compound, space group, system, theory, result
tetragonal Ba2NiRh3Sn4, "P-4m2, tetragonal", -, r2SCAN, mean Bader charge (Ba) 1.26 e; mean Bader charge (Ni) -0.37 e; mean Bader charge (Rh) -0.95 e; mean Bader charge (Sn) 0.17 e
monoclinic Rb2IrCl2F4, "C2/m, monoclinic", 193Ir Mössbauer resonance, r2SCAN, isomer shift against Ir metal (Ir) -1.33 mm/s
trigonal TbHoO2(CN2), "P3m1, trigonal", -, r2SCAN, formation energy -2.43 eV per atom
monoclinic K2ZrSnTe4, "P2/m, monoclinic", -, r2SCAN+rVV10, "electrons per atom (filled shells, Sn 5p) 1.9; electrons per atom (filled shells, Te 5s) 1.8; band centre from the Fermi level (filled shells, Te 5s) -11.26 eV; electrons per atom (filled shells, Te 5p) 4.7; band centre from the Fermi level (filled shells, Te 5p) -2.73 eV"
rhombohedral trimagnesium dinitride, "R-3c, rhombohedral", -, r2SCAN, elastic constant (C11) 254 GPa; elastic constant (C12) 75.6 GPa; elastic constant (C13) 59.0 GPa; elastic constant (C33) 209 GPa; elastic constant (C44) 84.4 GPa; elastic constant (C14) 13.2 GPa
orthorhombic Ca3Au, "Pnma, orthorhombic", -, r2SCAN, absorption of a small sphere in water (400 to 700 nm) 59 μm²/μm³; absorption of a small sphere in water (700 to 1350 nm) 6.4 μm²/μm³
La3Cu2Zn, Cmmm, -, r2SCAN, formation energy -0.18 eV per atom
cubic K8SnSb4, "Fd-3m, cubic", -, r2SCAN+rVV10, formation energy -0.58 eV per atom
monoclinic Cs6H5I, "C2/m, monoclinic", -, r2SCAN+rVV10, hole mass (along [101]) 1.6 m_e; hole mass (along [10−1]) 3.0 m_e; hole mass (along b) 4.0 m_e
alpha′H-calcium orthosilicate, -, -, r2SCAN, elastic constant (C44) 35.0 GPa; elastic constant (C55) 58.9 GPa; elastic constant (C66) 47.4 GPa
tetragonal Sr2Rh4InAs3, "P-4m2, tetragonal", -, r2SCAN, nearest neighbours (Rh–As) 2.42 Å; nearest neighbours (Rh–In) 2.62 Å; nearest neighbours (Sr–Rh) 3.23 Å
Cs3Dy3ZrS8, R-3m, -, r2SCAN+rVV10 shifted to the HSE06 gap, refractive index at 589 nm (across c) 2.40; refractive index at 589 nm (along c) 2.25